Calculated properties

Calculations on Zn2Ga3InO8 (R-3m) with hybrid DFT (HSE06) yield a calculated smallest valence-to-conduction band gap at the same k-point of 3.852 eV.

Calculations on orthorhombic perovskite LaInO₃ with hybrid DFT (HSE06) yield a calculated smallest valence-to-conduction band gap at the same k-point of 4.315 eV.

With DD-r2SCANH, we obtain for SrBiBS₄ (C2/m, No. 12) (-2.4% biaxial strain in the (100) plane) a calculated smallest valence-to-conduction band gap at the same k-point of 2.908 eV.

With GW (G0W0 from r2SCAN), we obtain for ZnAl₂SiN₄ (I4̄2m, No. 121) a calculated smallest valence-to-conduction band gap at the same k-point of 5.119 eV.

Calculations on Sc₃InN₄ (Pm3̄m, No. 221) (at 7.5 GPa) with DFT (r2SCAN) yield a calculated smallest valence-to-conduction band gap at the same k-point of 1.090 eV.

With DFT-PBEsol, we obtain for Ag₂AlBSe₄ (I4̄, No. 82) a calculated smallest valence-to-conduction band gap at the same k-point of 1.281 eV.

Calculations on zinc-blende SiGe (F-43m) (+0.75% uniaxial strain along [110]) with DD-r2SCANH yield a calculated smallest valence-to-conduction band gap at the same k-point of 2.399 eV.

Calculations on NaLiIn₂Te₄ (I4̄, No. 82) with hybrid DFT (HSE06) yield a calculated smallest valence-to-conduction band gap at the same k-point of 2.171 eV.

Calculations on Zn₈S₅Te₃ (P3m1, No. 156) with M06-HF yield a calculated smallest valence-to-conduction band gap at the same k-point of 6.342 eV.

With r2SCAN+SOC, we obtain for Pb₃MgSe₄ (P4/mmm, No. 123) (remark: doubtful: the gap is so narrow that the bands may be crossed or inverted) a calculated smallest valence-to-conduction band gap at the same k-point of 0.033 eV.

Calculations on NaAg4Br5 (I4/mmm) (+1.6% biaxial strain in the (001) plane, other dimensions held) with DD-RSH-CAM yield a calculated smallest valence-to-conduction band gap at the same k-point of 4.554 eV.

Experiment gives unstrained La3TaO7 (orthorhombic weberite, Cmcm) a band gap of 4.6 eV. With r2SCAN0+SOC, we obtain for weberite-type La₃TaO₇ (-2% uniaxial strain along [010]) a calculated smallest valence-to-conduction band gap at the same k-point of 6.033 eV.

Calculations on BeMgCd₂Te₄ (P4̄2m, No. 111) (+0.8% biaxial strain in the (001) plane) with DD-r2SCANH yield a calculated smallest valence-to-conduction band gap at the same k-point of 2.722 eV.

Calculations on CsCuSe (Cmcm, No. 63) (-2.4% uniaxial strain along [100]) with PBEsol+U yield a calculated smallest valence-to-conduction band gap at the same k-point of 1.964 eV.

Calculations on In₂Al₄P₃As₃ (P3m1, No. 156) (+2% biaxial strain in the (0001) plane, other dimensions held) with hybrid DFT (HSE06) yield a calculated smallest valence-to-conduction band gap at the same k-point of 1.588 eV, a ΔE vs. the undeformed cell of 10.31 meV atom⁻¹ and an avg. in-plane stress (+ = tension) of 3.382 GPa.

With r2SCAN+D3(BJ), we obtain for Li₂MgCdN₂ (R3m, No. 160) (on the lattice of Li2MgZnN2) a calculated smallest valence-to-conduction band gap at the same k-point of 1.351 eV.

With DFT (r2SCAN), we obtain for ZnInGaGeN₄ (Pm, No. 6) a calculated smallest valence-to-conduction band gap at the same k-point of 0.349 eV.

Calculations on Zn₄STe₃ (R3m, No. 160) with DD-PBE0+SOC yield a calculated smallest valence-to-conduction band gap at the same k-point of 1.013 eV.

With hybrid DFT (HSE06), we obtain for CuIn3P2S2 (P-4m2) a calculated smallest valence-to-conduction band gap at the same k-point of 1.083 eV and a m_h* (harmonic average over directions) of 0.377 m_0.

Calculations on SrCa₂As₂ (P3̄m1, No. 164) (-2.4% biaxial strain in the (0001) plane) with hybrid DFT (HSE06) yield a calculated smallest valence-to-conduction band gap at the same k-point of 2.562 eV.

With GW (G0W0 from HSE06), we obtain for Ge₂Si (P3m1, No. 156) (-0.75% biaxial strain in the (0001) plane) a calculated smallest valence-to-conduction band gap at the same k-point of 1.833 eV.

Calculations on MgHgS₂ (Cm, No. 8) with ωB97X yield a calculated smallest valence-to-conduction band gap at the same k-point of 7.154 eV.

With B1WC, we obtain for SrMgAsO₄F (C2/c, No. 15) (on the lattice of CaMgAsO4F) a calculated smallest valence-to-conduction band gap at the same k-point of 6.213 eV.

Calculations on CaB₂ZrS₃O₃ (P1, No. 1) with hybrid DFT (HSE06) yield a calculated smallest valence-to-conduction band gap at the same k-point of 3.466 eV, a G_H of 32.62 GPa, an E_Hill of 82.54 GPa, a Poisson's ratio (Voigt–Reuss–Hill average) of 0.265, a longitudinal wave speed c_L in a polycrystal of 5.651 km/s and a speed of sound (shear waves, polycrystal) of 3.194 km/s.

Calculations on KTlPb₂Cl₆ (R3, No. 146) (+3% biaxial strain in the (10-10) plane) with DD-RSH-CAM yield a calculated smallest valence-to-conduction band gap at the same k-point of 4.898 eV.

With vdW-DF3-opt2, we obtain for Na₂HgSiS₄ (I4̄2m, No. 121) (on the lattice of Na2HgSiSe4) a calculated smallest valence-to-conduction band gap at the same k-point of 1.039 eV.

Calculations on CuAlSTe (Cc, No. 9) (+3% biaxial strain in the (001) plane, other dimensions held) with evGW@r2SCAN yield a calculated smallest valence-to-conduction band gap at the same k-point of 2.016 eV.

With DFT (r2SCAN), we obtain for RbAg₂CuS₂ (I4/mmm, No. 139) a calculated smallest valence-to-conduction band gap at the same k-point of 1.435 eV.

With HSE06+D3(BJ), we obtain for ZrSn₂S₅Se (P3m1, No. 156) (+1.6% biaxial strain in the (0001) plane, other dimensions held) a calculated smallest valence-to-conduction band gap at the same k-point of 1.991 eV, a ΔE vs. the undeformed cell of 6.089 meV atom⁻¹ and an avg. in-plane stress (+ = tension) of 2.667 GPa.

With hybrid DFT (HSE06), we obtain for SrZrF6 (Fm-3m) a calculated smallest valence-to-conduction band gap at the same k-point of 9.338 eV.

Calculations on phenacite-type Ge₃N₄ with evGW0@r2SCAN yield a calculated smallest valence-to-conduction band gap at the same k-point of 4.267 eV.

Calculations on BeCd2O3 (Imm2) (-2.4% biaxial strain in the (001) plane, other dimensions held) with MS1 yield a calculated smallest valence-to-conduction band gap at the same k-point of 0.845 eV.